LaRuGe (#129), point defect H_i (q = 0), 24-atom supercell, referenced to the pure elements; rev-vdW-DF2 (remark: doubtful: it includes the strain energy of another functional's geometry); formation enthalpy: -0.57 eV
V3P (#223), point defect O_i (q = 0), vanadium-rich, 32 atoms/cell; HSE (remark: doubtful: it includes the strain energy of another functional's geometry); formation enthalpy: -0.17 eV
ScNi2P2 (I4/mmm), neutral Ni vacancy, 25-atom cell, from the pure elements; DFT-LDA (remark: doubtful: it includes the strain energy of another functional's geometry); formation enthalpy: 1.05 eV
Sr2HfAlO6 (#225), point defect V_Hf (q = 0), 40-atom supercell, referenced to the pure elements; HSE (remark: doubtful: it includes the strain energy of another functional's geometry); formation enthalpy: 20.47 eV
TiTaGe (#157), point defect V_Ti (q = 0), 27-atom supercell, referenced to the pure elements; PET-OMAD-S (machine-learned potential); formation enthalpy: 2.06 eV
FrNiBr3 (P63/mmc), neutral Fr interstitial, 30-atom cell, from the pure elements; HSE (remark: doubtful: it includes the strain energy of another functional's geometry); formation enthalpy: 1.35 eV
Cu7Zn (Fm-3m), neutral Cu vacancy (next to 12 Cu), 32-atom cell, Cu-rich; r²SCAN; formation enthalpy: 1.13 eV
Hf2ZrPd4Si4 (#12), point defect Hf_Pd (q = 0), 33-atom supercell, referenced to the pure elements; MACE-MPA-0 (machine-learned potential); formation enthalpy: 1.70 eV
Sr2MgPd4Si3 (#115), point defect Si_i (q = 0), 40-atom supercell, referenced to the pure elements; r²SCAN; formation enthalpy: 1.34 eV
Cs2CdNiF6 (Fm-3m), neutral F vacancy, 30-atom cell, from the pure elements; r²SCAN+rVV10 (remark: not the ground state); formation enthalpy: 5.44 eV
TaWS2Se2 (#160), point defect V_S (q = 0) (next to 3 W), 24-atom supercell, referenced to the pure elements; HSE (remark: doubtful: it includes the strain energy of another functional's geometry); formation enthalpy: 3.72 eV
CaRh2Ge2 (P4/nmm), neutral Rh vacancy (5-fold site), 30-atom cell, from the pure elements; HSE (remark: doubtful: it includes the strain energy of another functional's geometry); formation enthalpy: 1.72 eV
La3ScZn4 (#123), point defect V_Zn (q = 0) (5-fold site), 32-atom supercell, referenced to the pure elements; GGA-PBEsol; formation enthalpy: 1.23 eV
La2Au4GaSi3 (#115), point defect V_Au (q = 0) (site 3 of 3), 30-atom supercell, referenced to the pure elements; PET-OMat-S (machine-learned potential); formation enthalpy: 1.59 eV
V2ZnN (P63/mmc), neutral V vacancy, 32-atom cell, from the pure elements; WC (remark: doubtful: it includes the strain energy of another functional's geometry); formation enthalpy: 2.49 eV
CaIrGaAl (#160), point defect V_Al (q = 0), 52-atom supercell, referenced to the pure elements; PET-MAD-S 1.6 (machine-learned potential); formation enthalpy: 2.11 eV
ordered Ga0.375Al0.625Sb (#160), point defect V_Ga (q = 0) (site 3 of 3), 48-atom supercell, referenced to the pure elements; PET-MAD-S 1.6 (machine-learned potential); formation enthalpy: 2.78 eV
TiTa3W2N6 (#156), point defect V_N (q = 0) (site 1 of 6), 48-atom supercell, referenced to the pure elements; r²SCAN+rVV10 (remark: doubtful: it includes the strain energy of another functional's geometry); formation enthalpy: 4.67 eV
Zr5Cu3 (#123), point defect V_Cu (q = 0) (12-fold site), copper-rich, 32 atoms/cell; GGA-PBEsol (remark: doubtful: the cells may differ in a second way, such as a distortion that only some of them made, so their differences needn't come from the stated change); formation enthalpy: 1.06 eV
Li2TaO3 (#12), point defect V_Ta (q = 0), 36-atom supercell, referenced to the pure elements; TM (remark: doubtful: it includes the strain energy of another functional's geometry); formation enthalpy: -0.75 eV
Ca3Mg2Au3 (#193), point defect V_Au (q = 0), 32-atom supercell, referenced to the pure elements; PET-OMat-S (machine-learned potential); formation enthalpy: 1.66 eV
ordered PbSe0.5Te0.5 (#141), point defect V_Se (q = 0), 32-atom supercell, referenced to the pure elements; HSE (remark: doubtful: it includes the strain energy of another functional's geometry); formation enthalpy: 2.57 eV
Hf3AlN2 (#194), point defect Al_Hf (q = 0) (6-fold site), 48-atom supercell, referenced to the pure elements; r²SCAN; formation enthalpy: 2.52 eV
MnAs2F12, point defect V_F (q = 0) (site 2 of 6) in a sheet, 45-atom supercell, referenced to the pure elements; GGA-PBEsol; formation enthalpy: 3.49 eV
RhPtAl2 (#65), point defect V_Al (q = 0), 32-atom supercell, referenced to the pure elements; SCAN+rVV10 (remark: doubtful: it includes the strain energy of another functional's geometry); formation enthalpy: 2.46 eV
Y3MoC3 (#63), point defect V_C (q = 0) (site 2 of 2), 28-atom supercell, referenced to the pure elements; PET-OMAD-S (machine-learned potential); formation enthalpy: 1.20 eV
BaMg6Ga4 (#187), point defect V_Ga (q = 0) (8-fold site), 33-atom supercell, referenced to the pure elements; SCAN+rVV10 (remark: doubtful: it includes the strain energy of another functional's geometry); formation enthalpy: 1.24 eV
Ta2WVS8 (#25), point defect v_Ta (q = 0) (site 2 of 2), 24-atom supercell, referenced to the pure elements; r²SCAN+D3(BJ) (remark: doubtful: it includes the strain energy of another functional's geometry); formation enthalpy: 6.04 eV
RbTlC2O6 (R-3), neutral Tl interstitial, 30-atom cell, from the pure elements; N12 (remark: doubtful: it includes the strain energy of another functional's geometry); formation enthalpy: 1.34 eV
In3Ga3P2As4 (#1), point defect V_As (q = 0) (site 4 of 4), 24-atom supercell, referenced to the pure elements; GGA-PBEsol; formation enthalpy: 2.25 eV
Ga6P5Sb (#8), point defect V_P (q = 0) (site 1 of 3), 36-atom supercell, referenced to the pure elements; r²SCAN; formation enthalpy: 3.04 eV
KLaFe2O6 (#123), point defect La_K (q = 0), 40-atom supercell, referenced to the pure elements; HSE (remark: doubtful: it includes the strain energy of another functional's geometry); formation enthalpy: -7.83 eV